With TM, we obtain for Sb substituting for Te (site 3 of 4) in Cd2ZnSeTe2 (space group P3m1) (1 in 16) (remark: doubtful: the moment doesn't fit the electron count, so bands are partly filled on this k-mesh) a net spin magnetic moment per cell of 0.562 μ_B and a largest atomic spin magnetic moment of 0.112 μ_B.

Calculations on Ru$_3$NbGe$_2$ (space group P4/mmm) with r2SCAN+D3(BJ)+SOC yield a V/N of 14.1 Å^3/atom.